DFT results

| Compound | Case | Theory | Remark | Result |
|---|---|---|---|---|
| Si(111), with one H on each top Si atom | etch step (*Si)GeBr3 + HBr(g) → *SiH + GeBr4(g) (HBr breaking the last Ge-Si back bond), 1.15 nm² cell | RPBE//r2SCAN+rVV10 | r2SCAN+rVV10 missed its lab check on barriers | activation barrier (from the adsorbed state) 1.87 eV; transition-state energy (relative to the separated reactants) 1.93 eV; reverse barrier (from an intermediate) 2.31 eV; overall barrier (largest rise from any state to a later one, desorption included) 1.93 eV |
| α-Al<sub>2</sub>O<sub>3</sub>(0001) slab with a fluorinated surface holding 10.2 F per nm² | ligand transfer F* + SiBr4 → Br* + SiFBr3, which hands Br to a top Al atom (originally bonded to 2 O and 2 F), A = 1.37 nm² per surface cell | HSE06-D3(BJ)//r2SCAN+rVV10 | r2SCAN+rVV10 missed its lab check on barriers; the starting site has a lower form | activation barrier (from the adsorbed state) 0.54 eV; transition-state energy (relative to the separated reactants) 0.05 eV; reverse barrier (from the adsorbed products) 1.03 eV; overall barrier (largest rise from any state to a later one, desorption included) 0.61 eV |
| amorphous SiO<sub>2</sub> with a surface concentration of 1.4 free –OH sites/nm² | etch step (*O)SiF3 + HF(g) → *OH + SiF4(g) (HF breaking the last Si-O back bond, with a neighbouring group of the surface as the proton's relay; once the site has reacted with 2 HF), reaction site: Si, initial bonds to F: 1.56, 1.57 and 1.58 Å, to O: 1.59 Å, bond broken: 1.59 Å, cell area: 1.45 nm² | rev-vdW-DF2//r2SCAN+rVV10 | r2SCAN+rVV10 missed its lab check on barriers; a higher saddle may lie on the way; one patch of a glass that a learned potential made; one site of one small amorphous model; the saddle covers only a later part of the step; the surface is metastable, as it has a lower form | activation barrier (from the adsorbed state) 1.69 eV; transition-state energy (relative to the separated reactants) 1.27 eV |
| Ge(001) 2×1 surface without co-adsorbates | reaction SiHCl2* → SiHCl* + Cl* (decomposition of an adsorbed fragment; the group's Cl moves to a surface Ge atom that is bonded to its site, and its Si atom bonds to a surface Ge atom that is bonded to its site) at neighbouring atoms of two dimers in one row (Ge-SiHCl2 and Ge-H), lateral cell area of 2.56 nm² | RPBE//r2SCAN+rVV10 | r2SCAN+rVV10 missed its lab check on barriers; a state with two lone dangling bonds may have a lower, spin-polarized form; the reference surface relaxed to a lower form | activation barrier 0.88 eV; reverse barrier 0.22 eV |
| β-Si3N4(0001) with 6.0 OH and 6.0 NH per nm² | etch step (*N)2(*NH)SiF + HF(g) → (*N)(*NH)SiF2 + *NH (HF breaking the Si-N back bond (to *N), with a neighbouring group of the surface as the proton's relay), 1.50 nm² cell | RPBE//r2SCAN+rVV10 | r2SCAN+rVV10 missed its lab check on barriers; a higher saddle may lie on the way; a lower path may exist; the surface is metastable, as it has a lower form | activation barrier (from the adsorbed state) 2.54 eV; transition-state energy (relative to the separated reactants) 2.24 eV; reverse barrier 1.34 eV |